Calculated properties

a vacancy of Pt beside a vacancy of Se in free-standing monolayer 1T-PtSe2 | dielectric-dependent range-separated hybrid r2SCAN | preferred charge state when the Fermi level lies at the middle of the band gap: 0.00 e | most positive stable charge state: 1 e | most negative stable charge state: -1 e